ordered In0.5Ga0.25Al0.25As0.5P0.5 (Pmm2), (1+1) SL
functional: PBE+D3
hole mass (harmonic mean over directions): 0.149 m_e